DFT results

monoclinic hafnium dioxide in P2<sub>1</sub>/c, chromium replacing hafnium, charge -1, spin 3/2, about C1 symmetry, nucleus: Hf with 7 O at 2.04 to 2.27 Å, 3.29 Å from the atom with the most spin by hybrid DFT (HSE06) (remark: hardly checked against measurements for such a metal; the isotropic part lacks core polarization) -> ¹⁷⁷Hf HFC principal value A<sub>ii</sub> (lowest in magnitude) 3.54 MHz, ¹⁷⁷Hf principal hyperfine coupling constant (middle by magnitude) 3.83 MHz, principal component of A(¹⁷⁷Hf) with the largest absolute value 4.32 MHz